Simulation summary

r2SCAN predicts that orthorhombic Ge8SiC (Imm2, orthorhombic) has a distance from C to its farthest first-shell neighbor of 2.187 Å.
EAM (force field) gives rhombohedral AgAl4 (R-3m, rhombohedral) (+2% axial strain along [11-20] at fixed cross-section) a lowest zone-center optical phonon frequency (negative if imaginary) of 46.87 cm⁻¹.
optB86b-vdW predicts that hexagonal SrCd5 (P6/mmm, hexagonal) has an average volume per atom of 25.1 Å3/atom.
HSE06 gives K2Li2TiSe4 (C2/m) a formation energy of -1.32 eV/atom.